First-principles data

gaseous PdCp(NH2) (name: amido(cyclopentadienyl)palladium) was studied in B2GP-PLYP-D3(BJ)//ωB97X-D3(BJ) (remark: not checked against measurements), where its ionisation energy (vertical) equals 7.34 eV, its vertical EA equals 0.85 eV and its EA (adiabatic, to the rearranged anion) equals 1.43 eV. Within ωB97M-V//ωB97X-D3(BJ), gaseous SiF2(NEtMe) (name: (ethylmethylamido)difluorosilicon) (remark: not checked against measurements) is found to have an ionisation energy (vertical) of 8.09 eV, an adiabatic IE of 6.92 eV, a vertical EA of 0.97 eV, an EA_adiab of 1.90 eV and an anion vertical detachment energy of 2.73 eV. Within ωB97M-V//ωB97X-D3(BJ), gaseous IrF2Cl (name: chlorodifluoroiridium) (remark: not checked against measurements) is found to have an ionisation energy (vertical) of 10.62 eV and a vertical EA of 2.83 eV. gaseous TaCl5 (name: tantalum pentachloride) was studied in PBE0-D3(BJ)//ωB97X-D3(BJ) (remark: not checked against measurements), where its ionisation energy (vertical) equals 10.91 eV, its adiabatic IE equals 10.12 eV, its vertical EA equals 2.28 eV, its EA_adiab equals 2.50 eV and its anion vertical detachment energy equals 2.78 eV. gaseous Ti(NMe2)(OH) (name: (dimethylamido)(hydroxo)titanium) was studied in CCSD(T)//ωB97X-D3(BJ) (remark: not checked against measurements), where its ionisation energy (vertical) equals 6.30 eV and its adiabatic IE equals 6.14 eV. gaseous CF3CF=CHF (name: (Z)-1,2,3,3,3-pentafluoropropene) was studied in PBE0-D3(BJ)//ωB97X-D3(BJ), where its ionisation energy (vertical) equals 10.91 eV and its adiabatic IE equals 10.35 eV. gaseous FeOCl2 (name: dichlorooxoiron) was studied in r²SCAN-D4//ωB97X-D3(BJ) (remark: not checked against measurements), where its ionisation energy (vertical) equals 10.35 eV, its adiabatic ionization energy (AIE) including structural rearrangement of the cation equals 10.49 eV, its vertical EA equals 3.23 eV, its EA_adiab equals 3.54 eV and its anion vertical detachment energy equals 4.10 eV. Within r²SCAN-D4//ωB97X-D3(BJ), gaseous Mo(MeCp)(CO) (name: carbonyl(methylcyclopentadienyl)molybdenum) (remark: a ground state's spin is unsure) is found to have an ionisation energy (vertical) of 6.46 eV and an adiabatic IE of 6.28 eV. Within PBE0-D3(BJ)//ωB97X-D3(BJ), gaseous GaMe2(OSiMe3) (name: dimethyl(trimethylsiloxo)gallium) (remark: not checked against measurements) is found to have an ionisation energy (vertical) of 9.05 eV, an adiabatic IE of 8.52 eV, an EA_adiab of 0.19 eV and an anion vertical detachment energy of 1.21 eV. gaseous GeF4(NHMe2) (name: (dimethylamine)tetrafluorogermanium) was studied in PBE0-D3(BJ)//ωB97X-D3(BJ) (remark: not checked against measurements), where its ionisation energy (vertical) equals 11.63 eV, its IE_ad (cation made up of loosely associated fragments) equals 8.72 eV, its adiabatic EA (anion relaxes to weakly associated fragments) equals 0.87 eV and its anion VDE (anion is a weakly bound complex of fragments) equals 3.98 eV. Within r²SCAN-D4//ωB97X-D3(BJ), gaseous MgEtCl (name: chloro(ethyl)magnesium) (remark: not checked against measurements) is found to have an ionisation energy (vertical) of 8.91 eV, an adiabatic IE of 8.24 eV, an EA_adiab of 0.67 eV and an anion vertical detachment energy of 1.19 eV. gaseous SnH3 (name: tin trihydride) was studied in PBE0-D3(BJ)//ωB97X-D3(BJ) (remark: not checked against measurements), where its ionisation energy (vertical) equals 8.40 eV, its adiabatic IE equals 7.63 eV, its vertical EA equals 1.26 eV, its EA_adiab equals 1.83 eV and its anion vertical detachment energy equals 2.25 eV. Within B2GP-PLYP-D3(BJ)//ωB97X-D3(BJ), gaseous TiCl(OMe)3 (name: chlorotrimethoxotitanium) (remark: not checked against measurements) is found to have an ionisation energy (vertical) of 10.38 eV, an adiabatic IE of 9.37 eV, an EA_adiab of 0.73 eV and an anion vertical detachment energy of 1.48 eV. gaseous CoOF (name: fluorooxocobalt) was studied in PBE0-D3(BJ)//ωB97X-D3(BJ) (remark: not checked against measurements; the double hybrid and the other functionals disagree), where its ionisation energy (vertical) equals 11.61 eV. gaseous AlEt2 (name: diethylaluminium) was studied in PBE0-D3(BJ)//ωB97X-D3(BJ) (remark: not checked against measurements), where its ionisation energy (vertical) equals 6.87 eV, its vertical EA equals 0.59 eV, its EA_adiab equals 0.87 eV and its anion vertical detachment energy equals 1.08 eV. Within r²SCAN-D4//ωB97X-D3(BJ), gaseous ZrF4(NMe3) (name: tetrafluoro(trimethylamine)zirconium) (remark: not checked against measurements) is found to have an ionisation energy (vertical) of 10.20 eV and an IE_ad (cation made up of loosely associated fragments) of 8.34 eV. Within PBE0-D3(BJ)//ωB97X-D3(BJ), gaseous TeO2F2 (name: difluorodioxotellurium) (remark: not checked against measurements) is found to have an ionisation energy (vertical) of 12.50 eV, an adiabatic IE of 12.02 eV, a vertical EA of 2.11 eV and an anion vertical detachment energy of 4.99 eV. gaseous AsF3 (name: arsenic trifluoride) was studied in ωB97M-V//ωB97X-D3(BJ), where its ionisation energy (vertical) equals 12.78 eV. gaseous ReMe4 (name: tetramethylrhenium) was studied in PBE0-D3(BJ)//ωB97X-D3(BJ), where its ionisation energy (vertical) equals 6.16 eV. Within ωB97M-V//ωB97X-D3(BJ), gaseous AlCl(NMe3) (name: chloro(trimethylamine)aluminium) (remark: not checked against measurements) is found to have an ionisation energy (vertical) of 7.43 eV and an adiabatic IE of 6.96 eV. Within B2GP-PLYP-D3(BJ)//ωB97X-D3(BJ), gaseous Ti(SH)2 (name: bis(sulfanyl)titanium) (remark: not checked against measurements) is found to have an ionisation energy (vertical) of 7.65 eV and an adiabatic IE of 7.43 eV. gaseous YO(OH) (name: hydroxooxoyttrium) was studied in CCSD(T)//ωB97X-D3(BJ) (remark: not checked against measurements), where its ionisation energy (vertical) equals 8.74 eV, its adiabatic IE equals 8.18 eV, its vertical EA equals 0.99 eV, its EA_adiab equals 1.09 eV and its anion vertical detachment energy equals 1.12 eV. gaseous Cu(nacnac)(PH3) (name: (N,N'-dimethyl-2,4-pentanediiminato)(phosphine)copper) was studied in r²SCAN-D4//ωB97X-D3(BJ) (remark: not checked against measurements), where its ionisation energy (vertical) equals 6.32 eV and its adiabatic IE equals 6.27 eV. gaseous OBr2 (name: oxygen dibromide) was studied in PBE0-D3(BJ)//ωB97X-D3(BJ) (remark: not checked against measurements), where its ionisation energy (vertical) equals 10.02 eV, its vertical EA equals 1.66 eV, its EA_adiab equals 2.62 eV and its anion vertical detachment energy equals 3.58 eV. gaseous Mo(allyl)2 (name: bis(allyl)molybdenum) was studied in r²SCAN-D4//ωB97X-D3(BJ) (remark: not checked against measurements; a ground state's spin is unsure), where its ionisation energy (vertical) equals 6.78 eV, its adiabatic IE equals 6.24 eV, its vertical EA equals 0.28 eV, its EA_adiab equals 0.76 eV and its anion vertical detachment energy equals 1.33 eV. gaseous Re(OH)2 (name: dihydroxorhenium) was studied in r²SCAN-D4//ωB97X-D3(BJ) (remark: not checked against measurements; includes a large, rough spin-orbit shift; a ground state's spin is unsure), where its ionisation energy (vertical) equals 7.96 eV and its EA_adiab equals 0.77 eV. Within PBE0-D3(BJ)//ωB97X-D3(BJ), gaseous RuEt(CO) (name: carbonyl(ethyl)ruthenium) (remark: not checked against measurements) is found to have an ionisation energy (vertical) of 7.27 eV and a vertical EA of 0.66 eV. gaseous C2HCl3 (name: trichloroethylene) was studied in CCSD(T)//ωB97X-D3(BJ), where its ionisation energy (vertical) equals 9.71 eV, its adiabatic IE equals 9.43 eV and its EA_adiab equals 0.43 eV. Within r²SCAN-D4//ωB97X-D3(BJ), gaseous Hf(MeCp)(NMe2)3 (name: tris(dimethylamido)(methylcyclopentadienyl)hafnium) (remark: not checked against measurements) is found to have an ionisation energy (vertical) of 6.52 eV and an adiabatic IE of 6.37 eV. gaseous Ag(CNMe) (name: (methyl isocyanide)silver) was studied in B2GP-PLYP-D3(BJ)//ωB97X-D3(BJ) (remark: not checked against measurements), where its ionisation energy (vertical) equals 5.67 eV, its adiabatic IE equals 5.40 eV, its vertical EA equals 0.14 eV, its adiabatic EA (anion relaxes to weakly associated fragments) equals 1.33 eV and its anion VDE (anion is a weakly bound complex of fragments) equals 1.59 eV. gaseous Sn(SMe)4 (name: tetrakis(methanethiolato)tin) was studied in r²SCAN-D4//ωB97X-D3(BJ) (remark: not checked against measurements), where its ionisation energy (vertical) equals 8.06 eV, its adiabatic IE equals 7.86 eV, its EA_adiab equals 1.30 eV and its anion vertical detachment energy equals 2.24 eV. Within B2GP-PLYP-D3(BJ)//ωB97X-D3(BJ), gaseous Ga(NCO) (name: (isocyanato)gallium) (remark: not checked against measurements) is found to have an ionisation energy (vertical) of 10.34 eV, an adiabatic IE of 9.78 eV, a vertical EA of 0.18 eV, an EA_adiab of 0.30 eV and an anion vertical detachment energy of 0.42 eV.